Calculated properties

We ran GGA-PBEsol on V5Cr6MoGe4 (C2) and found that its enthalpy of formation is -0.31 eV atom⁻¹.
We ran BLYP+D3(BJ) on CsLiTeCl6 (P312) and found that its enthalpy of formation is -1.52 eV atom⁻¹.
When MgAuAg3 (Cmcm) is calculated with PBEsol+D3(BJ) (remark: doubtful: it includes the strain energy of another functional's geometry), the enthalpy of formation is -0.21 eV atom⁻¹.
When Ag9Cu (C2/m) is calculated with GGA-PBEsol, the enthalpy of formation is 0.03 eV atom⁻¹.
When Ru2PtNiAl4 (P4mm) is calculated with GGA-PBEsol, the enthalpy of formation is -0.76 eV atom⁻¹.
We ran PET-OMAD-S (machine-learned potential) on VPdS2 (P-6m2) and found that its enthalpy of formation is -0.84 eV atom⁻¹.
When Ba4ZrRu3O12 (R-3m) is calculated with r²SCAN, the enthalpy of formation is -2.44 eV atom⁻¹.
When Cs2Rb2TeSSe4 (Cm) is calculated with r²SCAN, the enthalpy of formation is -0.97 eV atom⁻¹.
We ran r²SCAN on HfZrNb3MoN6 (Amm2) and found that its enthalpy of formation is -1.30 eV atom⁻¹.
When Sr2MgIn2 (P4/mbm) is calculated with GGA-PBEsol, the enthalpy of formation is -0.32 eV atom⁻¹.
When SrCaNH (Imma) is calculated with MS2, the enthalpy of formation is -0.75 eV atom⁻¹.
We ran r²SCAN+rVV10 on TaV3Se10 (Pm) (remark: doubtful: it includes the strain energy of another functional's geometry) and found that its enthalpy of formation is -0.44 eV atom⁻¹.